r²SCAN+rVV10 predicts that carbon dioxide phase I has a density ρ of 1.81 g cm⁻³, a decomposition energy ΔE_d (compound minus competing phases) of -215 meV atom⁻¹ and a cohesive energy of 5.83 eV per atom. Experiment gives CO2 (Pa-3) a density of 1530 kg/m³ (solid, 194 K).
r2SCAN gives Y4GaN5 (Pmn21) a density ρ of 5.83 g cm⁻³, a decomposition energy ΔE_d (compound minus competing phases) of 54 meV atom⁻¹ and a cohesive energy of 5.97 eV per atom.
r2SCAN gives Cr8Ga4CN3 (P63/mmc) a density ρ of 6.62 g cm⁻³, a decomposition energy ΔE_d (compound minus competing phases) of 21 meV atom⁻¹, a cohesive energy of 4.20 eV per atom and a N(E_F) of 0.34 per eV per atom.
r2SCAN predicts that Ba2Fe3IrAs4 (Ibam) has a density ρ of 7.30 g cm⁻³, a decomposition energy ΔE_d (compound minus competing phases) of 28 meV atom⁻¹, a cohesive energy of 4.35 eV per atom and a N(E_F) of 0.26 per eV per atom.
r²SCAN+rVV10 gives MgNiFeSnSe4 (P-4m2) a density ρ of 5.49 g cm⁻³, a decomposition energy ΔE_d (compound minus competing phases) of 64 meV atom⁻¹, a cohesive energy of 3.85 eV per atom and a N(E_F) of 0.40 per eV per atom.
r²SCAN+rVV10 gives Mg2CrBi (Cmmm) a density ρ of 5.88 g cm⁻³, a decomposition energy ΔE_d (compound minus competing phases) of 69 meV atom⁻¹, a cohesive energy of 2.61 eV per atom and a N(E_F) of 0.19 per eV per atom.
r²SCAN+rVV10 predicts that BiScO2 (R-3) has a density ρ of 6.75 g cm⁻³, a decomposition energy ΔE_d (compound minus competing phases) of 106 meV atom⁻¹, a cohesive energy of 5.73 eV per atom and a N(E_F) of 0.06 per eV per atom.
r²SCAN+U predicts that FeF3 (C2) has a density ρ of 3.52 g cm⁻³ and a decomposition energy ΔE_d (compound minus competing phases) of 78 meV atom⁻¹. Experimentally, FeF3 (R-3c) has a density of 3.52 g/cm³ (293 K).
r²SCAN+rVV10 gives InSbS (R-3m) a density ρ of 5.02 g cm⁻³, a decomposition energy ΔE_d (compound minus competing phases) of 69 meV atom⁻¹ and a cohesive energy of 3.26 eV per atom.
rev-vdW-DF2 gives NO2 (nitrogen dioxide) (R-3) a density ρ of 1.99 g cm⁻³ and a decomposition energy ΔE_d (compound minus competing phases) of 122 meV atom⁻¹. In the lab, NO2 (solid, Im-3) shows a density of 1.979 g/cm³ (78 K).
r2SCAN predicts that Ca5La3Ni2Ti4N12 (Amm2) has a density ρ of 4.74 g cm⁻³, a decomposition energy ΔE_d (compound minus competing phases) of 29 meV atom⁻¹, a cohesive energy of 5.57 eV per atom and a N(E_F) of 0.15 per eV per atom.
r²SCAN+U predicts that ZnNiCoScO5 (P3m1) has a density ρ of 5.31 g cm⁻³ and a decomposition energy ΔE_d (compound minus competing phases) of 160 meV atom⁻¹.
r2SCAN gives Mg3SeS2 (Cc) a density ρ of 2.51 g cm⁻³, a decomposition energy ΔE_d (compound minus competing phases) of 27 meV atom⁻¹ and a cohesive energy of 3.84 eV per atom.
r2SCAN predicts that Zn2Ru2O5 (Pmn21) has a density ρ of 6.77 g cm⁻³, a decomposition energy ΔE_d (compound minus competing phases) of 72 meV atom⁻¹, a cohesive energy of 4.56 eV per atom and a N(E_F) of 0.23 per eV per atom.
r2SCAN predicts that CuSc2O4 (P21/c) has a density ρ of 4.66 g cm⁻³, a decomposition energy ΔE_d (compound minus competing phases) of 62 meV atom⁻¹ and a cohesive energy of 6.24 eV per atom.
r2SCAN predicts that Sc2NbO5 (P1) has a density ρ of 4.66 g cm⁻³, a decomposition energy ΔE_d (compound minus competing phases) of 89 meV atom⁻¹ and a cohesive energy of 6.98 eV per atom.